Nb2As3 [C2/m, no. 12] was studied in SevenNet-l3i5 (machine-learned potential), where its modulus of rigidity (Hill average) equals 40.71 GPa, its VRH Young's modulus equals 106.5 GPa, its Hill-averaged Poisson ratio equals 0.308, its isotropic aggregate VP equals 4.550 km/s, its vt (polycrystal) equals 2.396 km/s and its Debye temperature from elastic wave velocities equals 297.7 K.

Within SevenNet-l3i5 (machine-learned potential), LiPbBr3 [Pm-3m, no. 221] is found to have a modulus of rigidity (Hill average) of 6.40 GPa, a VRH Young's modulus of 17.06 GPa, an elastic stiffness constant C11 of 43.14 GPa, an elastic stiffness constant C12 of 3.92 GPa, an elastic stiffness constant C44 of 2.31 GPa and a Hill-averaged Poisson ratio of 0.333.

Within MACE-MPA-0 (machine-learned potential), MgZnGe2Sb4 [I-4, no. 82] is found to have a modulus of rigidity (Hill average) of 11.60 GPa, a VRH Young's modulus of 32.01 GPa, an elastic stiffness constant C11 of 54.13 GPa, an elastic stiffness constant C12 of 40.49 GPa, an elastic stiffness constant C13 of 39.57 GPa and an elastic stiffness constant C33 of 52.82 GPa.

Ga5BP6 [P3m1] was studied in PET-OMat-S (machine-learned potential), where its modulus of rigidity (Hill average) equals 51.97 GPa, its VRH Young's modulus equals 129.0 GPa, its elastic stiffness constant C11 equals 153.5 GPa, its elastic stiffness constant C12 equals 49.38 GPa, its elastic stiffness constant C13 equals 39.30 GPa and its elastic stiffness constant C33 equals 186.6 GPa.

When GaN (P63mc) is measured, the shear modulus is 121 GPa (wurtzite, single crystal, indentation), the Young's modulus is 295 GPa (nanoindentation), the C11 is 390 GPa (wurtzite, single crystal, bulk), the C12 is 145 GPa (298 K) and the C13 is 106 GPa (wurtzite). α-GaN was studied in PBE, where its modulus of rigidity (Hill average) equals 104.5 GPa, its VRH Young's modulus equals 260.3 GPa, its elastic stiffness constant C11 equals 323.6 GPa, its elastic stiffness constant C12 equals 111.6 GPa and its elastic stiffness constant C13 equals 78.09 GPa.

Cd2Hg2S3Se [Pmm2, no. 25] was studied in Stillinger-Weber (force field), where its modulus of rigidity (Hill average) equals 29.93 GPa, its VRH Young's modulus equals 77.23 GPa, its Hill-averaged Poisson ratio equals 0.290, its isotropic aggregate VP equals 3.955 km/s, its vt (polycrystal) equals 2.150 km/s and its Debye temperature from elastic wave velocities equals 242.0 K.

B3NPAs [P3m1] was studied in PET-OMat-S (machine-learned potential), where its modulus of rigidity (Hill average) equals 96.53 GPa, its VRH Young's modulus equals 242.4 GPa, its elastic stiffness constant C11 equals 256.0 GPa, its elastic stiffness constant C12 equals 144.0 GPa, its elastic stiffness constant C13 equals 59.03 GPa and its elastic stiffness constant C33 equals 464.9 GPa.

Within PET-OMat-S (machine-learned potential), Ga3As2Sb [I-4m2, no. 119] is found to have a modulus of rigidity (Hill average) of 33.23 GPa, a VRH Young's modulus of 82.48 GPa, an elastic stiffness constant C11 of 102.6 GPa, an elastic stiffness constant C12 of 19.62 GPa, an elastic stiffness constant C13 of 37.94 GPa and an elastic stiffness constant C33 of 81.82 GPa.

Ga2ScAlO6 [R3] was studied in MACE-MPA-0 (machine-learned potential), where its modulus of rigidity (Hill average) equals 84.65 GPa, its VRH Young's modulus equals 220.3 GPa, its elastic stiffness constant C11 equals 347.3 GPa, its elastic stiffness constant C12 equals 159.6 GPa, its elastic stiffness constant C13 equals 103.6 GPa and its elastic stiffness constant C33 equals 266.4 GPa.

Within PET-OMat-S (machine-learned potential), Zr2MoWFe8 [P3m1, no. 156] is found to have a modulus of rigidity (Hill average) of 59.32 GPa, a VRH Young's modulus of 150.4 GPa, an elastic stiffness constant C11 of 177.2 GPa, an elastic stiffness constant C12 of 45.19 GPa, an elastic stiffness constant C13 of 78.74 GPa and an elastic stiffness constant C33 of 233.0 GPa.

Within GFN1-xTB (tight binding), Ti3InN4 [Pm-3m, no. 221] is found to have a modulus of rigidity (Hill average) of 137.6 GPa, a VRH Young's modulus of 344.8 GPa, an elastic stiffness constant C11 of 468.4 GPa, an elastic stiffness constant C12 of 114.5 GPa and an elastic stiffness constant C44 of 116.2 GPa.

Sc3InN4 [Pm-3m, no. 221] was studied in PET-OMAD-S (machine-learned potential), where its modulus of rigidity (Hill average) equals 136.8 GPa, its VRH Young's modulus equals 333.6 GPa, its elastic stiffness constant C11 equals 366.4 GPa, its elastic stiffness constant C12 equals 113.7 GPa, its elastic stiffness constant C44 equals 144.3 GPa and its Hill-averaged Poisson ratio equals 0.219.